Relaxed structures from a DFT study of interstitial B at the Si core of the 90° Shockley partial in SiC (F-43m)

They can include metastable forms and reference structures, such as a clean host or a free molecule. Learned potentials proposed many of the starting structures, and made any amorphous part.

The defect in the dipole's cell (BC288Si288, charge -1), relaxed in r2SCAN:
577
Lattice="15.0888 -15.1411 0.0158 16.9147 15.1411 -0.0209 0 0 12.3218" pbc="T T T"
C 15.702 -12.927 0.015
Si 17.451 -12.283 0.021
C 12.054 -10.419 0.012
C 17.391 -10.395 0.012
Si 13.835 -9.779 0.012
C 8.443 -7.887 0.016
C 20.927 -5.378 0.003
Si 22.7 -4.785 0.019
C 22.753 -2.899 0.021
C 27.845 -2.919 0.007
Si 2.883 -2.194 0.019
C 2.597 -0.305 0.039
Si 0.802 0.32 0.006
C 27.266 2.155 0.006
C 5.842 2.288 0.013
Si 29.042 2.827 -0.004
C 12.85 4.741 -0.002
C 18.151 4.733 -0.003
C 23.548 4.681 0.027
Si 25.351 5.331 0.004
Si 14.617 5.364 -0.003
Si 19.948 5.357 0.002
C 9.339 7.24 -0.004
C 14.631 7.247 0.002
C 19.967 7.254 0.001
Si 11.103 7.848 0.016
Si 16.398 7.884 -0.002
Si 21.759 7.893 0.006
C 11.081 9.713 0.045
C 16.363 9.772 -0.005
C 21.739 9.792 -0.003
Si 12.828 10.352 0.004
Si 18.13 10.409 -0.006
C 18.032 12.298 -0.012
Si 14.471 12.905 -0.016
Si 5.965 0.403 0.122
Si 23.542 2.757 0.064
Si 24.523 -2.324 0.168
C 7.55 -0.375 0.505
C 25.056 -0.501 0.605
C 26.59 -0.495 1.317
C 13.048 -12.938 1.55
C 20.021 -10.353 1.543
C 11.132 -7.893 1.547
C 16.49 -7.883 1.545
C 21.773 -7.875 1.538
Si 12.929 -7.255 1.546
Si 23.545 -7.293 1.547
Si 18.26 -7.248 1.544
C 12.968 -5.355 1.541
C 18.292 -5.367 1.54
C 7.551 -5.303 1.546
Si 20.066 -4.75 1.542
Si 9.373 -4.681 1.528
Si 14.77 -4.73 1.539
C 20.15 -2.867 1.534
C 9.44 -2.788 1.511
C 14.88 -2.839 1.536
Si 21.924 -2.271 1.55
Si 11.314 -2.161 1.516
Si 16.693 -2.204 1.531
Si 5.647 -2.104 1.547
C 22.172 -0.381 1.485
C 11.666 -0.288 1.532
C 16.936 -0.319 1.515
Si 13.448 0.327 1.526
Si 18.758 0.312 1.491
Si 30.17 0.309 1.515
C 13.629 2.216 1.529
C 18.958 2.2 1.522
C 8.431 2.392 1.53
Si 15.411 2.845 1.529
Si 20.792 2.806 1.529
Si 4.961 2.919 1.539
Si 10.202 2.929 1.524
C 15.489 4.733 1.536
C 20.845 4.71 1.54
C 26.243 4.664 1.539
C 10.22 4.787 1.533
Si 6.69 5.409 1.513
Si 11.986 5.374 1.538
Si 17.27 5.367 1.536
C 17.289 7.258 1.538
C 22.667 7.25 1.549
Si 13.747 7.869 1.544
Si 19.072 7.893 1.538
C 13.714 9.747 1.547
C 19.043 9.787 1.535
Si 15.464 10.393 1.535
Si 20.828 10.439 1.532
C 15.37 12.279 1.525
Si 17.111 12.929 1.526
C 16.88 14.821 1.526
Si 14.81 -12.297 1.556
C 14.736 -10.407 1.552
Si 11.131 -9.806 1.553
Si 16.503 -9.77 1.552
Si 7.544 -7.229 1.557
C 23.542 -5.444 1.556
Si 25.292 -4.839 1.623
C 3.837 -2.81 1.555
Si 26.966 -2.331 1.554
Si 3.414 0.346 1.598
Si 8.511 0.577 1.588
C 3.237 2.238 1.551
Si 26.268 2.727 1.552
Si 22.653 5.33 1.566
C 11.989 7.24 1.553
C 25.264 -2.996 1.713
C 5.186 -0.239 1.67
C 24.382 2.107 1.655
Si 23.92 0.233 1.867
Si 8.6 -2.111 3.035
C 19.547 -0.333 3.048
C 29.275 -0.338 3.015
Si 21.34 0.27 3.014
Si 27.401 0.263 2.965
C 15.704 -12.926 3.099
Si 17.452 -12.281 3.106
C 12.05 -10.426 3.09
C 17.389 -10.397 3.096
Si 13.833 -9.784 3.09
Si 19.143 -9.753 3.091
C 8.444 -7.887 3.095
C 13.824 -7.89 3.085
C 19.128 -7.881 3.086
Si 15.607 -7.256 3.084
Si 20.892 -7.268 3.081
Si 10.242 -7.239 3.088
C 15.647 -5.367 3.078
C 20.903 -5.411 3.082
C 10.268 -5.324 3.08
Si 22.669 -4.844 3.089
Si 12.083 -4.706 3.081
Si 17.431 -4.734 3.078
Si 6.655 -4.629 3.088
C 22.677 -3.018 3.086
C 27.848 -2.905 3.102
C 12.172 -2.807 3.083
C 17.537 -2.847 3.072
C 6.649 -2.659 3.094
Si 2.871 -2.195 3.088
Si 14.02 -2.194 3.077
Si 19.325 -2.221 3.071
C 2.58 -0.307 3.122
C 9.167 -0.277 3.063
C 14.277 -0.309 3.077
Si 0.802 0.321 3.09
Si 16.091 0.322 3.064
Si 10.9 0.357 3.096
C 11.018 2.244 3.066
C 16.279 2.211 3.066
C 21.657 2.157 3.092
C 27.241 2.161 3.066
C 5.811 2.367 3.087
Si 18.081 2.841 3.065
Si 29.031 2.817 3.064
Si 12.789 2.855 3.071
Si 7.553 2.998 3.059
C 12.846 4.736 3.08
C 18.157 4.735 3.073
C 23.545 4.681 3.127
C 7.568 4.837 3.062
Si 25.352 5.328 3.086
Si 9.342 5.401 3.071
Si 14.617 5.362 3.077
Si 19.955 5.36 3.079
C 14.629 7.244 3.082
C 9.339 7.255 3.079
C 19.977 7.265 3.078
Si 11.108 7.846 3.098
Si 16.396 7.882 3.078
Si 21.773 7.909 3.083
C 11.091 9.699 3.127
C 16.361 9.769 3.076
C 21.764 9.831 3.075
Si 12.828 10.356 3.092
Si 18.127 10.407 3.072
C 18.026 12.294 3.067
Si 14.466 12.915 3.057
Si 5.993 0.507 3.205
Si 23.531 2.758 3.183
Si 24.358 -2.348 3.265
C 23.845 -0.513 3.729
Si 8.103 0.515 4.32
C 22.305 -0.5 4.4
C 26.733 -0.382 4.55
C 13.034 -12.942 4.628
Si 14.804 -12.302 4.636
C 14.732 -10.411 4.633
C 20.023 -10.356 4.642
Si 11.151 -9.786 4.631
Si 16.5 -9.773 4.634
C 11.144 -7.884 4.625
C 16.487 -7.886 4.627
C 21.772 -7.865 4.626
Si 12.937 -7.251 4.623
Si 18.256 -7.251 4.625
Si 23.545 -7.28 4.636
Si 7.546 -7.229 4.634
C 12.977 -5.356 4.616
C 18.287 -5.373 4.621
C 23.544 -5.425 4.642
C 7.553 -5.299 4.63
Si 20.059 -4.762 4.62
Si 9.372 -4.667 4.624
Si 14.777 -4.73 4.617
C 20.136 -2.889 4.615
C 3.809 -2.826 4.626
C 14.89 -2.841 4.611
C 9.412 -2.74 4.629
Si 21.907 -2.327 4.607
Si 26.96 -2.274 4.632
Si 11.311 -2.154 4.641
Si 16.698 -2.203 4.611
Si 5.58 -2.139 4.629
C 16.937 -0.317 4.602
Si 13.458 0.335 4.634
Si 18.74 0.317 4.592
Si 30.147 0.306 4.58
C 3.246 2.233 4.635
C 13.644 2.221 4.612
C 18.947 2.207 4.609
C 8.425 2.335 4.571
Si 15.425 2.847 4.609
Si 20.773 2.821 4.616
Si 26.338 2.806 4.638
Si 4.969 2.914 4.638
Si 10.191 2.907 4.6
C 15.495 4.736 4.616
C 20.839 4.721 4.624
C 26.279 4.708 4.622
C 10.212 4.773 4.607
Si 22.647 5.343 4.647
Si 6.688 5.42 4.607
Si 11.983 5.37 4.622
Si 17.275 5.366 4.615
C 11.986 7.237 4.635
C 17.291 7.257 4.617
C 22.665 7.26 4.629
Si 13.748 7.866 4.624
Si 19.072 7.889 4.618
C 13.717 9.741 4.626
C 19.039 9.782 4.613
Si 15.464 10.395 4.615
Si 20.819 10.426 4.613
C 15.369 12.284 4.603
Si 17.111 12.931 4.605
C 16.874 14.822 4.601
Si 25.301 -4.826 4.681
C 25.278 -2.974 4.738
C 5.166 -0.273 4.702
C 11.634 -0.271 4.677
Si 3.414 0.337 4.66
C 24.556 2.141 4.74
Si 24.987 0.258 4.953
C 7.803 -0.29 5.984
Si 21.513 0.262 6.043
C 10.28 -5.338 6.148
C 12.208 -2.83 6.148
Si 19.337 -2.218 6.147
Si 8.328 -2.146 6.1
C 14.321 -0.315 6.147
C 19.635 -0.335 6.093
C 29.356 -0.342 6.134
Si 16.105 0.323 6.141
Si 27.565 0.262 6.085
C 21.689 2.16 6.134
C 11.08 2.354 6.145
Si 18.081 2.845 6.15
Si 7.581 2.947 6.119
C 7.572 4.803 6.134
Si 9.341 5.391 6.147
C 18.033 12.3 6.149
Si 14.472 12.906 6.146
C 15.706 -12.927 6.179
Si 17.456 -12.285 6.185
C 12.055 -10.422 6.172
C 17.391 -10.396 6.176
Si 13.836 -9.781 6.173
Si 19.143 -9.741 6.173
C 8.445 -7.883 6.176
C 13.825 -7.888 6.166
C 19.134 -7.866 6.167
Si 15.608 -7.254 6.166
Si 10.245 -7.246 6.163
Si 20.901 -7.244 6.164
C 15.648 -5.364 6.16
C 20.925 -5.373 6.165
Si 22.699 -4.784 6.181
Si 6.606 -4.693 6.171
Si 12.096 -4.72 6.155
Si 17.432 -4.731 6.16
C 22.753 -2.898 6.182
C 27.846 -2.918 6.168
C 6.527 -2.803 6.168
C 17.542 -2.842 6.153
Si 2.88 -2.193 6.178
Si 14.042 -2.199 6.152
C 2.62 -0.305 6.213
Si 0.812 0.321 6.176
Si 6.04 0.363 6.21
C 16.283 2.213 6.151
C 27.265 2.155 6.168
C 5.869 2.262 6.163
Si 23.543 2.758 6.224
Si 29.042 2.826 6.158
Si 12.83 2.9 6.151
C 18.155 4.736 6.157
C 23.548 4.683 6.188
C 12.87 4.768 6.161
Si 25.352 5.332 6.165
Si 14.631 5.379 6.158
Si 19.95 5.358 6.163
C 9.338 7.246 6.156
C 14.638 7.257 6.163
C 19.968 7.255 6.162
Si 11.104 7.852 6.178
Si 16.402 7.889 6.158
Si 21.758 7.891 6.167
C 11.082 9.715 6.206
C 16.365 9.776 6.156
C 21.733 9.791 6.157
Si 12.828 10.354 6.165
Si 18.131 10.411 6.154
Si 24.523 -2.324 6.33
Si 10.939 0.502 6.258
C 25.055 -0.501 6.767
Si 8.838 0.511 7.281
C 26.588 -0.495 7.478
C 9.421 -2.744 7.602
C 22.171 -0.38 7.647
C 8.454 2.324 7.625
C 13.051 -12.938 7.712
Si 14.813 -12.297 7.718
C 14.737 -10.408 7.714
C 20.028 -10.367 7.702
Si 11.132 -9.81 7.712
Si 16.504 -9.771 7.714
C 11.135 -7.9 7.703
C 16.49 -7.884 7.707
C 21.771 -7.871 7.698
Si 12.932 -7.259 7.705
Si 23.544 -7.29 7.709
Si 7.548 -7.23 7.719
Si 18.259 -7.247 7.706
C 12.974 -5.361 7.699
C 18.292 -5.365 7.702
C 23.542 -5.442 7.717
C 7.555 -5.3 7.706
Si 9.377 -4.669 7.667
Si 14.775 -4.731 7.7
Si 20.065 -4.748 7.705
C 20.149 -2.864 7.697
C 3.828 -2.811 7.72
C 14.889 -2.84 7.696
Si 21.924 -2.27 7.711
Si 26.965 -2.33 7.715
Si 11.347 -2.156 7.67
Si 16.701 -2.202 7.691
Si 5.619 -2.143 7.738
C 11.783 -0.299 7.704
C 16.952 -0.316 7.675
Si 3.491 0.343 7.749
Si 13.521 0.326 7.696
Si 18.767 0.313 7.652
Si 30.174 0.31 7.678
C 3.26 2.23 7.708
C 13.653 2.221 7.692
C 18.962 2.202 7.684
Si 26.267 2.726 7.713
Si 20.794 2.807 7.691
Si 4.984 2.898 7.699
Si 10.204 2.949 7.68
Si 15.428 2.85 7.694
C 15.497 4.738 7.698
C 20.846 4.711 7.701
C 26.243 4.662 7.699
C 10.219 4.799 7.695
Si 22.654 5.331 7.727
Si 6.69 5.415 7.671
Si 11.99 5.381 7.701
Si 17.275 5.37 7.698
C 11.989 7.245 7.714
C 17.292 7.261 7.699
C 22.669 7.253 7.709
Si 13.749 7.873 7.705
Si 19.073 7.894 7.7
C 13.715 9.75 7.708
C 19.043 9.789 7.697
Si 15.465 10.395 7.697
Si 20.826 10.434 7.698
C 15.373 12.281 7.687
Si 17.114 12.93 7.689
C 16.889 14.821 7.69
Si 25.292 -4.838 7.784
C 5.348 -0.254 7.816
C 24.382 2.107 7.816
C 25.263 -2.996 7.874
Si 23.919 0.233 8.028
C 9.144 -0.275 8.945
Si 27.401 0.263 9.125
Si 19.147 -9.757 9.248
C 13.824 -7.89 9.246
C 19.129 -7.884 9.245
Si 15.606 -7.255 9.246
Si 20.893 -7.27 9.242
Si 10.243 -7.243 9.238
C 15.646 -5.366 9.241
C 20.902 -5.412 9.244
C 10.272 -5.333 9.217
Si 12.085 -4.713 9.234
Si 17.43 -4.732 9.241
C 22.676 -3.018 9.247
C 12.18 -2.819 9.232
C 17.536 -2.845 9.236
C 6.656 -2.669 9.249
Si 14.03 -2.195 9.235
Si 19.325 -2.22 9.234
Si 8.623 -2.109 9.18
C 14.324 -0.312 9.245
C 19.548 -0.332 9.213
C 29.275 -0.338 9.175
Si 0.826 0.322 9.243
Si 10.904 0.338 9.205
Si 16.114 0.321 9.232
Si 21.34 0.27 9.177
C 11.017 2.24 9.211
C 16.286 2.212 9.232
C 27.241 2.161 9.226
Si 18.085 2.842 9.23
Si 29.031 2.817 9.224
Si 12.789 2.852 9.229
Si 7.572 2.967 9.174
C 12.847 4.736 9.238
C 18.159 4.736 9.236
C 7.573 4.82 9.197
Si 25.352 5.326 9.246
Si 9.34 5.401 9.231
Si 14.618 5.362 9.238
Si 19.956 5.361 9.241
C 14.63 7.245 9.243
C 9.337 7.256 9.241
C 19.978 7.266 9.24
Si 16.397 7.883 9.24
Si 21.774 7.909 9.246
C 16.362 9.771 9.237
C 21.767 9.831 9.237
Si 18.129 10.409 9.236
C 18.031 12.297 9.23
Si 14.466 12.915 9.219
C 15.713 -12.927 9.257
Si 17.464 -12.287 9.265
C 12.05 -10.427 9.251
C 17.393 -10.401 9.254
Si 13.833 -9.784 9.251
C 8.445 -7.892 9.254
Si 22.669 -4.844 9.251
Si 6.663 -4.634 9.256
C 27.849 -2.904 9.263
Si 2.878 -2.197 9.26
C 2.63 -0.306 9.268
C 21.657 2.158 9.255
C 5.831 2.34 9.251
Si 23.531 2.758 9.345
C 23.545 4.68 9.288
Si 11.107 7.846 9.26
C 11.091 9.699 9.288
Si 12.828 10.357 9.254
Si 24.357 -2.348 9.426
Si 6.072 0.488 9.434
C 23.845 -0.514 9.89
Si 8.279 0.541 10.343
C 22.305 -0.501 10.562
C 9.425 -2.802 10.74
C 26.733 -0.382 10.71
Si 30.15 0.307 10.734
C 8.416 2.375 10.695
C 16.881 14.822 10.749
C 13.035 -12.941 10.786
Si 14.805 -12.302 10.794
C 14.732 -10.411 10.793
C 20.026 -10.357 10.795
Si 11.149 -9.784 10.792
Si 16.501 -9.773 10.792
C 11.142 -7.881 10.784
C 16.487 -7.886 10.787
C 21.776 -7.877 10.783
Si 18.256 -7.252 10.784
Si 23.546 -7.284 10.797
Si 7.546 -7.236 10.795
Si 12.934 -7.25 10.784
C 12.972 -5.355 10.778
C 18.287 -5.373 10.782
C 23.544 -5.428 10.803
C 7.557 -5.32 10.785
Si 20.059 -4.764 10.782
Si 25.301 -4.828 10.843
Si 9.371 -4.69 10.761
Si 14.773 -4.729 10.78
C 20.136 -2.89 10.778
C 3.822 -2.823 10.791
C 14.885 -2.841 10.776
Si 21.906 -2.327 10.769
Si 26.96 -2.274 10.793
Si 11.3 -2.165 10.783
Si 16.695 -2.203 10.776
Si 5.611 -2.146 10.805
C 11.651 -0.288 10.778
C 16.939 -0.318 10.775
Si 3.433 0.335 10.828
Si 13.452 0.327 10.773
Si 18.74 0.316 10.76
C 3.252 2.231 10.795
C 13.631 2.215 10.771
C 18.947 2.206 10.774
Si 15.414 2.844 10.772
Si 20.773 2.821 10.779
Si 26.338 2.806 10.799
Si 4.975 2.915 10.795
Si 10.182 2.902 10.753
C 15.49 4.733 10.777
C 20.838 4.72 10.786
C 26.278 4.708 10.783
C 10.215 4.771 10.765
Si 22.646 5.342 10.809
Si 6.697 5.402 10.758
Si 11.98 5.366 10.781
Si 17.272 5.365 10.777
C 11.987 7.234 10.796
C 17.29 7.256 10.779
C 22.664 7.256 10.79
Si 13.747 7.864 10.785
Si 19.072 7.889 10.78
C 13.717 9.74 10.787
C 19.042 9.783 10.775
Si 15.464 10.395 10.776
Si 20.825 10.43 10.779
C 15.37 12.284 10.764
Si 17.113 12.931 10.767
C 25.278 -2.975 10.899
C 5.194 -0.274 10.887
C 24.556 2.14 10.901
Si 24.988 0.258 11.114
B 8.954 -0.21 12.032
Si 21.512 0.261 12.206
Si 27.566 0.262 12.244
Si 19.144 -9.739 12.329
C 13.823 -7.885 12.328
C 19.135 -7.865 12.325
Si 15.606 -7.254 12.327
Si 20.904 -7.251 12.322
Si 10.241 -7.243 12.324
C 15.645 -5.364 12.322
C 10.271 -5.338 12.311
Si 6.618 -4.687 12.318
Si 12.085 -4.715 12.318
Si 17.431 -4.732 12.321
C 6.575 -2.802 12.305
C 12.189 -2.825 12.312
C 17.539 -2.844 12.316
Si 14.023 -2.198 12.314
Si 19.335 -2.219 12.309
Si 8.466 -2.124 12.321
C 14.286 -0.315 12.312
C 19.635 -0.337 12.258
C 29.358 -0.342 12.29
Si 16.084 0.321 12.306
Si 10.799 0.384 12.317
C 16.272 2.21 12.312
C 21.688 2.158 12.296
C 11.017 2.272 12.303
Si 18.074 2.843 12.311
Si 7.573 2.925 12.274
Si 12.782 2.862 12.31
C 7.574 4.789 12.297
Si 9.342 5.382 12.307
